Simulation summary

At the MACE-MPA-0 (machine-learned potential) level, monoclinic AuHgS (C2/m) shows a G_H of 8.21 GPa, a polycrystalline Young's modulus (Hill) of 22.26 GPa, a ν (Hill average) of 0.356, a longitudinal wave velocity of the polycrystalline aggregate of 2.022 km s⁻¹, an isotropic aggregate V_S of 0.956 km s⁻¹ and a θ_D from the mean sound velocity of 107.5 K.
According to MACE-MPA-0 (machine-learned potential), monoclinic Sn5GeSe6 (C2/m) has a G_H of 20.16 GPa, a polycrystalline Young's modulus (Hill) of 53.09 GPa, a ν (Hill average) of 0.317, a longitudinal wave velocity of the polycrystalline aggregate of 3.573 km s⁻¹, an isotropic aggregate V_S of 1.850 km s⁻¹ and a θ_D from the mean sound velocity of 206.1 K.